Calculated properties

## InN4Sc2Y in Cmmm, +1% biaxial strain in the (001) plane, other dimensions held
r2SCAN meta-GGA results
ΔE vs. the undeformed cell: 3.283 meV atom⁻¹
average in-plane stress (σxx + σyy)/2 (tensile > 0): 4.463 GPa

## FH2K3 in P-3m1
GGA-PBEsol results
total (electronic + ionic) dielectric constant: 7

## ordered Si0.625Ge0.375 in P1
HSE06 hybrid DFT results
formation energy per atom: 0.2 eV/atom

## AlNbO6Sr2 in Fm-3m, -1% biaxial strain in the (001) plane
GLLB-SC results
theoretical direct band gap: 5.410 eV

## HgIn2Se2Te2 in P2
optB88-vdW results
longitudinal sound speed in the polycrystalline material: 2.811 km/s
transverse elastic wave velocity in the polycrystal: 1.482 km/s
ΘD (elastic): 152.6 K

## Fe2NVZn in P4/mmm
MACE-MPA-0 (machine-learned potential) results
remark: not the ground state
bulk modulus B: 183 GPa

## Au4Pt2Rh3 in Fmm2
r2SCAN meta-GGA results
mass density: 17.33 g/cm^3
average nearest-neighbor distance ⟨dNN⟩: 2.759 Å
lattice parameter along the a axis: 3.961 Å
unit-cell parameter b: 11.98 Å
c-axis length: 12.01 Å
average distance between Pt and its 12 nearest neighbours: 2.803 Å

## CaMgO2 in P4/nmm
MACE-MPA-0 (machine-learned potential) results
formation energy per atom: -2.7 eV/atom

## Cu2Rb2SeTe in P-6m2
WC results
V/N: 28 Å³ per atom

## BaGa2Sb in P4mm
r2SCAN meta-GGA results
density of electronic states g(E) within roughly 0.2 eV on either side of the Fermi level: 0.308 states/eV per atom
mean magnitude of the group velocity on the Fermi surface: 5.266 10⁵ m/s
orientationally averaged unscreened plasma frequency: 3.037 eV
ab-plane unscreened plasma frequency: 3.681 eV
free-carrier plasma energy in the c direction: 0.756 eV
direction-averaged ρλ: 35.91 10⁻¹⁶ Ω m²

## Ba4CaSc3Sb4 in I-42m
GGA-PBEsol results
mass density: 5.149 g/cm^3
average nearest-neighbor distance ⟨dNN⟩: 3.163 Å
lattice parameter along the a axis: 6.640 Å
c-axis length: 17.72 Å
average distance between Ca and its 8 nearest neighbours: 3.208 Å
average distance between Sc and its 8 nearest neighbours: 3.166 Å

## Au2Pt in P-3m1
DFT-LDA results
density of electronic states g(E) within roughly 0.2 eV on either side of the Fermi level: 0.401 states/eV per atom
mean magnitude of the group velocity on the Fermi surface: 8.202 10⁵ m/s

## Ti6Nb3NiPd2 in Cmmm
GGA-PBEsol results
remark: doubtful: it relaxed to a cell whose proportions differ from the given one's by over 8%
V/N: 16 Å³ per atom

## Ca2OSb2Zn2 in P6_3/mmc
GGA-PBEsol results
elastic stiffness coefficient c13: 32.64 GPa
elastic stiffness coefficient c33: 82.84 GPa
elastic stiffness coefficient c44: 33.56 GPa
Poisson's ratio νH in the Hill approximation: 0.284
longitudinal sound speed in the polycrystalline material: 4.397 km/s
transverse elastic wave velocity in the polycrystal: 2.414 km/s

## Co4FeRh in Amm2
GGA-PBEsol results
bulk modulus B: 211 GPa

## SiGe in P-6m2
GFN1-xTB (tight binding) results
theoretical direct band gap: 1.179 eV

## Ac2O3 in P-3m1, at 4 GPa
HSE06 hybrid DFT results
lowest Γ-point phonon frequency excluding acoustic modes (imaginary reported as negative): 84.28 cm-1

## Ga2H2STe in P1
r2SCAN+D3(BJ) results
formation energy per atom: -0.4 eV/atom

## CdHg4S2SeTe2 in Cm
HSE06 hybrid DFT results
V/N: 30 Å³ per atom

## GaLa2Y in P4/mmm
GGA-PBEsol results
remark: doubtful
density of electronic states g(E) within roughly 0.2 eV on either side of the Fermi level: 1.071 states/eV per atom

## Ag3I4Li in I-42m, +2% biaxial strain in the (001) plane
GGA-PBEsol results
V/N: 33 Å³ per atom

## Ca2Pt3Rh in R-3m
GGA-PBEsol results
V/N: 18 Å³ per atom

## Mg3PbSSe2Te in Cm
GGA-PBEsol results
ω_max(Γ) of the simulation cell: 321.6 cm-1

## Ca3Cu2Mg2P4 in P-3m1
optPBE-vdW results
orientationally averaged effective hole mass (harmonic average): 0.202 m₀

## AgHf2W in P4/mmm
rev-vdW-DF2 results
V/N: 19 Å³ per atom

## O6SrTa2 in C2/m
RS-DDH results
theoretical direct band gap: 6.728 eV
experimental value: O6SrTa2 (orthorhombic, Pnma): band gap = 4.4 eV

## PPt5Ti in P4/mmm
GGA-PBEsol results
theoretical bandgap energy: 0.0 eV

## Pt
GGA-PBEsol results
total EPC strength λ: 0.529
electronic MFP λe (T = 300 K): 5.948 nm
experimental value: electron–phonon coupling constant = 0.6 (empirical, from tunnelling, Tc and specific heat)

## F6MgSi in Fm-3m
DFT-LDA results
remark: without LO-TO splitting
highest-frequency Γ mode without LO–TO splitting: 768 cm-1

## Cu2CoBr4 in I-42m
SevenNet-0 (machine-learned potential) results
bulk modulus B: 22 GPa

## MgCdSSe in P3m1, at 3 GPa
M06-SX results
theoretical direct band gap: 2.442 eV

## AuO2Sr in P4/mmm
DFT-LDA results
formation energy per atom: -1.7 eV/atom